Simulation summary

amorphous SiO2 surface with 1.4 free OH/nm², etch step (*O)2SiF2 + Cl2(g) → (*O)SiClF2 + *OCl (Cl2 breaking the Si-O back bond; once the site has reacted with 1 HF), at the Si that starts bonded to F at 1.58, F at 1.58, O at 1.59 and O at 1.61 Å, whose 1.61 Å bond breaks, 1.45 nm² cell by r²SCAN+rVV10 (remark: one patch of a glass that a learned potential made; one site of one small amorphous model; other bonds change too; the surface is metastable, as it has a lower form) => length of the new Si-Cl bond in the product 2.02 Å, length of the new O-Cl bond in the product 1.70 Å